Calculated properties

With DFT-HSE06, we obtain for an O vacancy with 2 La in place of 2 Hf beside it near the interface of amorphous HfO2 on amorphous In2O3 (1.0 Å into the amorphous HfO2 from interface 1) (remark: one site in one model; a metastable level; this method missed its lab check) a +2/+1 trap level above the valence band edge of amorphous In2O3 of 1.83 eV and a +1/0 trap level above the valence band edge of amorphous In2O3 of 0.87 eV.